## Al₂AsP [No. 115]
SCAN results
E_mix (ref. AlP and AlAs, both F4̄3m): 7.248 meV atom⁻¹